Simulation summary

The Si-F pair (Si on Cu's site and F on Cu's site) in Cu [Fm-3m] (108-site supercell, 3.97 Å apart, on lattice sites 3.57 Å apart, sharing no host neighbours) was studied in r2SCAN (remark: this method missed its lab check on indium's pairs in Cu and Ag), where its pair binding energy (positive when binding is favorable) equals 0.115 eV.